[LDA] BiPbAu (P3m1, trigonal), using the AuSnBi cell parameters: N(E) within ~0.2 eV of EF = 0.459 states/eV per atom, Fermi velocity averaged over the Fermi surface = 11.22 10⁵ m/s
[PET-OMAD-S (machine-learned potential)] InIr2Y2 (Immm, orthorhombic): wavenumber of the lowest-lying optical phonon at the Brillouin zone centre (negative if imaginary) = 87.10 1/cm
[SCAN+rVV10] Al2BaO4 (Ama2, orthorhombic), (001)-plane biaxial strain: -1%: E(ε) − E(0) = 2.049 meV per atom, average of the two in-plane principal stresses (tension taken as positive) = -2.097 GPa
[PBEsol] Mg8Cu2AlZn (P422), -1% uniaxial strain along [001] (remark: without LO-TO splitting): top zone-centre optical mode = 307 1/cm